First-principles data

According to r2SCAN+U, MnSn(PO4)2 (P2_1/m, #11) (calculated at 300 K) has a third-order force as a percentage of the second-order force for classical thermal displacements of 13, a 4ph percentage of the scattering rate of heat-carrying modes of 8 and a percentage of lattice thermal conductivity from wave-like tunnelling of 5.

At the r2SCAN+rVV10 level, Ba5SrS6 (C2/m, #12) (calculated at 300 K) shows a lattice thermal conductivity along the a axis of 4.9 W/m-K, a b-axis lattice thermal conductivity of 4.7 W/m-K and a c-axis lattice thermal conductivity of 5.0 W/m-K.

According to r2SCAN+U and HSE06, Al4VO7 (Cmcm) has a frequency of the strongest IR mode of 760 cm⁻¹, an infrared intensity I_IR of the strongest IR-active phonon of 1330 km/mol, a sum of infrared (IR) band intensities of 7899 km/mol and a frequency of the highest polar LO mode of 970 cm⁻¹.

According to r²SCAN, LaGeS3 (P21/c) (at 600 K) has an intragranular κ_lat along the a axis (grain size 100 nm) of 0.64 W/m-K, a phonon thermal conductivity in the b direction inside one 100 nm grain of 0.75 W/m-K and a c-axis κ_ph within one 100 nm crystallite of 0.65 W/m-K.

At the HSE06+SOC level, mobile electrons in Sc4GeTe4 (C2/m, #12) shows a Seebeck coefficient at 900 K and a carrier concentration of 1e+18 cm⁻³ of -34 uV/K, a Seebeck coefficient at 900 K and a carrier concentration of 1e+19 cm⁻³ of -36 uV/K, a Seebeck coefficient at 900 K and a carrier concentration of 1e+20 cm⁻³ of -48 uV/K and a Seebeck coefficient at 900 K and a carrier concentration of 1e+21 cm⁻³ of -60 uV/K.

According to r²SCAN, CsHS2O7 (P-1, #2) has a theoretical energy gap of 6.31 eV.

According to HSE06+SOC, mobile electrons in ordered Ba0.25Sr0.75ZrO3 (Pm, #6) has a maximum S²σ/τ at 300 K of 12 ×10¹⁰ W/(m K² s), a maximum S²σ/τ at 600 K of 40 ×10¹⁰ W/(m K² s) and a maximum S²σ/τ at 900 K of 72 ×10¹⁰ W/(m K² s).

According to r2SCAN+U, SrNi2(PO4)2 (P-1, #2) has a theoretical minimum vertical gap between the valence and conduction bands of 3.70 eV.